Computed values

At the PBEsol+DMFT level, cesium manganese tribromide (CsMnBr3) (P63/mmc) (remark: not the ground state) shows a largest lasting moment of a d shell in the paramagnet of 4.866 μB and a largest instantaneous moment of a d shell of 4.880 μB.